When K2TaNbO6 (Fm-3m) is calculated with PBE, the mixing enthalpy with respect to Pm-3m KNbO3 and Pm-3m KTaO3 is 0.786 meV atom⁻¹.